Calculated properties

[r2SCAN on HSE06 geometries] monoclinic ZrO2 (space group P21/c), V_O-Sr_Zr pair, charge +1, spin 1/2, on the O site with 3 Zr at a mean 2.09 Å, about C1 symmetry (remark: this charge is never the stable one): net spin magnetization summed over all O sites = 1.03 electrons, net spin magnetization summed over all Sr sites = 0.01 electrons, net spin magnetization summed over all Zr sites = -0.04 electrons